formula; case; method; remark; result
reaction Ir(EtCp)(CO)2* → Ir(cyclo[C(CHCH3)CHCHCHCH])(CO)2* + H* on Ir(111); -; optB88-vdW//rev-vdW-DF2; this method puts whole depositions too far uphill; energy change of the surface reaction, each species adsorbed on its own -0.53 eV
SiFCH3(ads) → CH3(ads) + SiF(ads) on PtSi(011) with Si termination, axes b < a < c; -; rev-vdW-DF2; not checked against measurements; energy change of the surface reaction, each species adsorbed on its own -0.53 eV
the reaction MoOI2* → MoI2* + O* on Si-terminated tetragonal MoSi2(112); -; r²SCAN+rVV10//rev-vdW-DF2; this method puts whole depositions too far uphill; energy change of the surface reaction, each species adsorbed on its own -0.59 eV
N2H4(ads) → 2 NH2(ads) on Mo(110) with 7.1 preadsorbed F atoms per nm²; surface cell area 1.12 nm²; optB88-vdW//rev-vdW-DF2; "not checked against measurements; the layer rearranges into a higher form than its reference, and a lower one may exist"; energy change of the surface reaction, each species adsorbed on its own -2.09 eV
reaction Ru(EtCp)(dmpd)* + H* → Ru(dmpd)* + EtCpH* on Ru(0001); EtCpH: 1-ethylcyclopentadiene, dmpd: 2,4-dimethylpentadienyl; rev-vdW-DF2; "this method puts whole depositions too far uphill; an adsorbed state has a lower form, perhaps behind a barrier"; energy change of the surface reaction, each species adsorbed on its own -1.75 eV
*CH2NCH2 → *CH2NCH + *H on the Al/Co-terminated CoAl(110) facet; -; optB88-vdW//rev-vdW-DF2; not checked against measurements; energy change of the surface reaction, each species adsorbed on its own -0.12 eV
elementary step SiCH3* + H* → CH4* + Si* on NbSi2(10-12) with Si termination; -; r²SCAN+rVV10//rev-vdW-DF2; not checked against measurements; energy change of the surface reaction, each species adsorbed on its own 0.78 eV
Cu2O(100) slab with 5.6 bridge-bonded OH per nm² (native Cu oxide model); "reaction C3H9OSi* + H2O → C3H10OSi + OH* at a full inhibitor layer of (dimethylamino)trimethylsilane (bound by SiMe3(NMe2) + H* → SiC3H9* + C2H7N; 2.8 per nm²), 1.43 nm² of surface per supercell"; rev-vdW-DF2//r²SCAN+rVV10; r2SCAN+rVV10 missed its lab check on layers' densities and losses; reaction energy between isolated reactants and isolated products 0.22 eV
bare Co(0001); "reaction Hf(NMe2)4 → C8H23HfN4* + H* (by C-H scission; Hf(NMe2)4 = tetrakis(dimethylamido)hafnium) at a full inhibitor layer of acetic acid (bound by AcOH → C2H3O2* + ½ H2; 6.8 per nm²), 1.47 nm² cell"; optB88-vdW//r²SCAN+rVV10; "not checked against measurements; a product has no bond to the surface, and might desorb; the inhibitors move aside, over an unknown barrier"; ΔE_r for forming the adsorbed products from the non-interacting reactants 0.16 eV
TiN(111), with a full layer of O in the places of the next N, and H on one O in three; reaction O-H* + HfCpCl3 → O-Hf(C5H5)Cl2* + HCl (HfCpCl3 = trichloro(cyclopentadienyl)hafnium), 0.93 nm² cell; optB88-vdW//r²SCAN+rVV10; "not checked against measurements; other bonds change too"; "ΔE_r for forming the adsorbed products from the non-interacting reactants -1.27 eV; reaction energy between isolated reactants and isolated products -0.86 eV; desorption energy of the gaseous by-product 0.41 eV"
B- and P-doped silica glass with B:P:Si = 3:2:14 (simulated as Si28B6P4O75); reaction B-O + HF → B-F + H-O of one molecule with one B-O bond, B–O scission at a site chosen as representative, 1.36 Å bond, target B bound to 3 O, leaving-group O shared by 1 B and 1 Si with a bridging angle of 124°; PBE0-D3(BJ) on r²SCAN+rVV10 geometries; "the same calculation in r2SCAN+rVV10 missed its lab check on reaction energies; the glass is a bond-switching model; the attacked bond doesn't fully break"; Δ_rE relative to the infinitely separated molecule and glass, negative if exoergic -0.15 eV
elementary step NH3* + O* ⟶ NH2* + OH* on O-precovered Rh(111) at 9.9 O per nm²; slab area 1.01 × 10⁻¹⁴ cm² per cell; rev-vdW-DF2; "not checked against measurements; the layer rearranges into a higher form than its reference, and a lower one may exist; the search may have missed a lower arrangement of the layer"; energy change of the surface reaction, each species adsorbed on its own 0.62 eV
amorphous HfO2 with 6.7 OH/nm²; reaction SiMe(NMe2)3 → SiMe(NMe2)2* + NMe2* (SiMe(NMe2)3 = tris(dimethylamino)(methyl)silane), 1.19 nm² of surface per supercell; ωB97M-V//r²SCAN+rVV10; "not checked against measurements; one patch of a glass that a learned potential made; other bonds change too"; ΔE_r for forming the adsorbed products from the non-interacting reactants -0.99 eV
AlCl2F* → AlClF* + Cl* on the Al-terminated Al3Ta(110) surface; -; rev-vdW-DF2; this method puts whole depositions too far uphill; energy change of the surface reaction, each species adsorbed on its own 0.58 eV
dissociation of adsorbed SiHI2 into adsorbed SiI2 and an adsorbed H atom on Si-terminated MnP-type RhSi(011) (axes b < a < c); -; r²SCAN+rVV10//rev-vdW-DF2; not checked against measurements; energy change of the surface reaction, each species adsorbed on its own -0.15 eV
amorphous TiO2 with 4.1 OH/nm²; "reaction O-[C6H11]* + Ru(EtCp)2 → O-Ru(EtCp)* + [C6H11]EtCp (Ru(EtCp)2 = bis(ethylcyclopentadienyl)ruthenium) at a full inhibitor layer of 3-hexyne (bound by hexyne + H* → C6H11*; 2.7 per nm²), 1.46 nm² of surface per supercell"; HSE06-D3(BJ)//r²SCAN+rVV10; "not checked against measurements; one patch of a glass that a learned potential made"; ΔE_r for forming the adsorbed products from the non-interacting reactants 1.03 eV